{"compound": "Cd6ZnS4Se3", "space_group": "No. 160", "system": "neutral Cd vacancy (V_{Cd}) (site 4 of 6), 42-atom simulation cell, with respect to the elemental phases", "method": "r2SCAN meta-GGA", "formation energy [eV]": 4.4}
{"compound": "PtPd2Ag3", "space_group": "No. 164", "system": "neutral Ag vacancy (V_{Ag}), 36-atom simulation cell, with respect to the elemental phases", "method": "GGA-PBEsol", "formation energy [eV]": 1.4}
{"compound": "In2Al5As6Sb", "space_group": "Cm", "system": "neutral As-on-In antisite (next to 1 As and 3 Sb), 42-atom cell, from the pure elements", "method": "GGA-PBEsol", "formation energy [eV]": 0.5}
{"compound": "NbPdCu4", "space_group": "No. 216", "system": "neutral B interstitial (B_{i}), 24-atom simulation cell, with respect to the elemental phases", "method": "GGA-PBEsol", "formation energy [eV]": 1.5}